clean Cu(111) surface versus an a-SiO2 surface with 4.1 OH groups per nm², initial uptake of HfCl4 after the inhibitor acetylacetone (enol) (100 Pa; a layer with a one-molecule gap in each cell wherever it stays), precursor at 10 Pa | transition-state theory on optB88-vdW//r2SCAN+rVV10 (no better than guessing on published processes) (remark: r2SCAN+rVV10 missed its lab check on sticking probabilities; first steps on ideal surfaces, not a film's selectivity; one patch of a glass that a learned potential made; the limits are for a further step that takes 1 s or no time; the slab has a lower form; this approach missed its lab check on selectivity; uptake on Cu(111) may be too high) | lower limit of log_10[R_uptake(Cu(111))/R_uptake(SiO2)] at 150 °C: -8.1 | lower limit of log_10[R_uptake(Cu(111))/R_uptake(SiO2)] at 250 °C: -9.6 | lower limit of log_10[R_uptake(Cu(111))/R_uptake(SiO2)] at 350 °C: -10.5 | upper limit of log10 of the uptake rate on Cu(111) over that on SiO2 at 150 °C: 0.0 | upper limit of log10 of the uptake rate on Cu(111) over that on SiO2 at 250 °C: 0.0 | upper limit of log10 of the uptake rate on Cu(111) over that on SiO2 at 350 °C: 0.0